Within r2SCAN, Ga-site Zn in orthorhombic In2GaP3 (Imm2, #44) (substitution level 1/5) is found to have a lattice constant a of 4.050 Å, a lattice constant b of 12.19 Å, a lattice constant c of 5.772 Å, a mean distance from the doped site to its 4 nearest neighbours of 2.381 Å and a change in volume per atom of -0.225 %.